According to r²SCAN+D3(BJ)+SOC, a (110) slab of MgHfPtZn [F-43m] (slab thickness = 6.8 Å) has a work function φ of 4.13 eV.
According to optPBE-vdW, a (10-11) film of AgCu2Sn4 (about 7 Å thick (on the ordered crystal's own axes), with Bi for the outermost Sn) has a work function φ of 4.34 eV.
According to HSE06, a (010) slab of Ca2AgCu2 [C2/c] (slab thickness = 8.4 Å) has a work function φ of 3.10 eV.
At the HSE06 level, a (010) slab of CaNiAl [Pbcm] (slab thickness = 11.2 Å) shows a work function φ of 3.00 eV.
According to PBEsol, a (100) slab of ordered InAs0.6Sb0.4 [C2/m] (slab thickness = 9.3 Å) has a work function φ of 4.53 eV.
At the MS1 level, the (100) surface of PdAu [Pmma] (11.7 Å film) shows a work function φ of 5.27 eV.
At the r²SCAN+rVV10 level, a (110) slab of WCr8 [I4/mmm] (slab thickness = 12.1 Å) shows a work function φ of 4.94 eV.
At the HISS level, a (11-20) slab of IrNi2Sb6 [P-31m] (slab thickness = 13.3 Å) shows a work function φ of 4.95 eV.
According to PBEsol, the (001) surface of VP4 [C2/c] (5.4 Å film) has a work function φ of 5.05 eV.
According to r²SCAN+rVV10, a (100) slab of Ta5Cr [Cmmm] (slab thickness = 9.2 Å) has a work function φ of 4.88 eV.
At the SCAN+rVV10 level, a (11-20) slab of CrWCN [P3m1] (slab thickness = 7.0 Å) shows a work function φ of 4.80 eV.
According to rev-vdW-DF2, a (001) slab of Ba2Pb [Pnma] (slab thickness = 21.2 Å) has a work function φ of 2.87 eV.
At the HSE06 level, a (10-10) film of Zr6PdSe2 (about 13 Å thick (on the ordered crystal's own axes), with Hf for the outermost Zr) shows a work function φ of 3.75 eV.
At the rMS-RPBEl level, a (001) slab of Ca2W2N5 [C2/m] (slab thickness = 11.4 Å) shows a work function φ of 2.40 eV.
According to HSE06, a (001) slab of In2AlSb3 [Pmmn] (slab thickness = 10.5 Å) has a work function φ of 4.29 eV.
According to r2SCAN, a (110)-oriented slab of YAu2In (approximately 7 Å thick) (remark: doubtful) has a work function φ of 3.88 eV.
According to HISS, a (100) slab of PdPb2 [I4/mcm] (slab thickness = 17.2 Å) has a work function φ of 3.99 eV.
According to PBEsol, the (110) surface of Y4Ag3Zn [P4/mmm] (12.6 Å film) has a work function φ of 3.40 eV.
According to r²SCAN+SOC, a (10-10) slab of Y2ZrZn3 [P-3m1] (slab thickness = 4.2 Å) has a work function φ of 3.09 eV.
According to LDA, an ultrathin sheet of TiS2 (titanium disulphide) [C2/m] (2-layer-thick film) has a work function φ of 6.03 eV.
At the r2SCAN level, a (110)-oriented slab of Ca2Pd2In3 (ca. 8 Å thick, in the ordered crystal's own setting, outermost Ca sites occupied by Sr) shows a work function φ of 2.68 eV.
According to HSE06, the (100) surface of Sc2Pd2Sn [P4/mbm] (3.7 Å film) has a work function φ of 4.04 eV.
According to HSE06, a (10-10) slab of Mg2HfPt3 [P-3m1] (slab thickness = 11.8 Å) has a work function φ of 3.75 eV.
According to LDA, a (11-20) slab of Ag4Cu3Al [R3m] (slab thickness = 4.2 Å) has a work function φ of 4.49 eV.
According to PBEsol, a (100) slab of MoIr2Co [I4/mmm] (slab thickness = 7.6 Å) has a work function φ of 4.99 eV.
According to vdW-DF3-opt2, a (100) slab of NbMo [P4/nmm] (slab thickness = 9.0 Å) has a work function φ of 4.65 eV.
At the r2SCAN level, a (110) slab of TiNbC2 [P4/mmm] (slab thickness = 6.6 Å) shows a work function φ of 3.65 eV.
At the r2SCAN level, a (110) slab of Ta2Mo3 [P4/mmm] (slab thickness = 9.0 Å) shows a work function φ of 4.58 eV.
According to EV93, a (111) slab of L12 Pu3Ga (slab thickness = 7.7 Å) (remark: not the ground state) has a work function φ of 2.72 eV.
According to PBEsol, a (001) slab of Cu8Sn [I4/mmm] (slab thickness = 5.6 Å) has a work function φ of 4.49 eV.
According to PBEsol, a (11-20)-oriented slab of Y2PtTe (ca. 12 Å thick, in the ordered crystal's own setting, outermost Pt sites occupied by Ir) has a work function φ of 3.61 eV.
At the optB88-vdW level, the (100) surface of TaAs2 [I4/mmm] (10.2 Å film) shows a work function φ of 4.59 eV.